{"compound": "surface-bound Ir(CO)2 on IrSi (011) in the b < a < c axis setting, Si-terminated", "method": "rev-vdW-DF2", "remark": "this method missed its lab check", "E_form using solid Ir and CH4, H2O and H2 gases as references [eV]": 2.20}
{"compound": "TiCp adsorbed on N/Ti-terminated TiN(100)", "method": "r2SCAN+rVV10//rev-vdW-DF2", "remark": "the same calculation in rev-vdW-DF2 missed its lab check", "E_form (ref. Ti(s), CH4(g), H2(g)) [eV]": 5.63}